Task: estimate the r²SCAN result for Ir2CeGe2 (P4/nmm).
Answer: net magnetic moment 0.16 μB per atom